Simulation summary

Task: estimate the r2SCAN0 result for TmNaRb2Cl6 (space group Fm-3m).
Answer: formation energy per atom -2.47 eV/atom

Task: estimate the r2SCAN+rVV10 result for TaNbS (space group P4mm).
Answer: formation energy per atom -0.74 eV/atom

Q: What does PBE give for AgS4 (space group C2)?
A: The formation energy per atom is 0.03 eV/atom.

Task: estimate the r2SCAN+D4 result for (SBr2Cl)(SO3Cl) (space group P-1).
Answer: formation energy per atom -0.62 eV/atom

Task: estimate the r2SCAN+rVV10 result for CaMg4ZnP4 (space group P3m1).
Answer: formation energy per atom -0.87 eV/atom

Task: estimate the r2SCAN result for A-site-ordered perovskite Ti4Cu3CaO12.
Answer: formation energy per atom -2.58 eV/atom

Measurements on Bi2Ge3Te6 (R-3m) find a formation enthalpy of -234 kJ/mol.
Task: estimate the r2SCAN+rVV10 result for Bi2Ge3Te6 (space group R-3m).
Answer: formation energy per atom -0.13 eV/atom

Q: What does r2SCAN+rVV10 give for Be2EuLi2Ge2 (space group P6_3/mmc)?
A: The formation energy per atom is -0.41 eV/atom.

Task: estimate the r2SCAN result for PtNa3Sb (space group P2_13).
Answer: formation energy per atom -0.37 eV/atom

Q: What does r2SCAN give for CaBeO4H4 (space group Cc)?
A: The formation energy per atom is -1.87 eV/atom.

Q: What does r2SCAN give for Co9Fe8Y2 (space group R-3m)?
A: The formation energy per atom is -0.11 eV/atom.

Q: What does r2SCAN+U give for FeSr3BaO5 (space group Cmcm)?
A: The formation energy per atom is -2.67 eV/atom.